Calculations on a Ga atom (bonded to 5 O at 1.92 to 2.03 Å) in amorphous In-Ga-O with In:Ga = 1:5 (quenched structure 6, no defects) with HSE06 on r²SCAN geometries (remark: such values missed their lab check; a learned potential made the glass; the sign means little, as η is near 1) yield a gallium-71 quadrupolar coupling C_Q of 17.1 MHz. Calculations on a Ga atom (bonded to 4 O; 2.32 Å from the defect) at interstitial H (charge +1; as a hydroxyl; nearest metals Ga at 2.3 Å, Ga at 2.4 Å, Ga at 2.7 Å, Ga at 2.9 Å and Ga at 3.0 Å) in amorphous Ga-Zn-O with Ga:Zn = 5:1 with LAK on r²SCAN geometries (remark: such values missed their lab check; a learned potential made the glass) yield a gallium-71 quadrupolar coupling C_Q of 18.8 MHz. With LAK on r²SCAN geometries, we obtain for a Ga atom (bonded to 4 O; 3.19 Å from the defect) at an O vacancy (charge +2; the missing O was bonded to 3 Ga; nearest metals Ga at 1.9 Å, Ga at 1.9 Å, Ga at 2.1 Å, Ga at 3.2 Å and Zn at 3.5 Å) in amorphous Ga-Zn-O with Ga:Zn = 2:1 (remark: such values missed their lab check; a learned potential made the glass; includes a lasting rearrangement of the glass) a gallium-71 quadrupolar coupling C_Q of 19.2 MHz. With r²SCAN, we obtain for a Ga atom (bonded to 4 O at 1.79 to 1.88 Å) in amorphous Ga-Zn-O with Ga:Zn = 1:1 (quenched structure 4, no defects) (remark: such values missed their lab check; a learned potential made the glass) a gallium-71 quadrupolar coupling C_Q of 15.0 MHz and a quadrupole asymmetry parameter η of 0.83. With HSE06 on r²SCAN geometries, we obtain for a Ga atom (bonded to 4 O at 1.82 to 1.93 Å) in a-Ga2O3 (quenched structure 6, no defects) (remark: such values missed their lab check; a learned potential made the glass) a gallium-71 quadrupolar coupling C_Q of -20.4 MHz. With LAK on r²SCAN geometries, we obtain for a Ga atom (bonded to 5 O; to 4 O without the defect; 3.71 Å from the defect) at interstitial H (charge +1; as a hydroxyl; nearest metals Ga at 2.6 Å, Ga at 2.6 Å, Ga at 2.7 Å, Ga at 3.1 Å and In at 3.3 Å) in amorphous In-Ga oxide (In:Ga = 1:2) (remark: such values missed their lab check; a learned potential made the glass; includes a lasting rearrangement of the glass) a gallium-71 quadrupolar coupling C_Q of -26.3 MHz. Calculations on a Ga atom (bonded to 5 O; to 4 O without the defect; 3.86 Å from the defect) at an O vacancy holding one H (charge -1; as H on metal; the missing O was bonded to 3 Ga; nearest metals Ga at 1.5 Å, Ga at 2.1 Å, Ga at 2.4 Å, Ga at 3.7 Å and Ga at 3.8 Å) in amorphous mixed oxide of indium, gallium and zinc in the atomic proportions 1:4:1 with HSE06 on r²SCAN geometries (remark: such values missed their lab check; a learned potential made the glass; metals trap two of the electrons, and in HSE06 such forms are almost never as stable as charge +1; the sign means little, as η is near 1) yield a gallium-71 quadrupolar coupling C_Q of -17.6 MHz.